DFT results

Formula  Space group  System  Method  Surface energy [J m⁻²]
BaAu2ZnIn  I-4m2, tetragonal  (100) facet, 6.7 Å film  DFT-PBEsol  0.77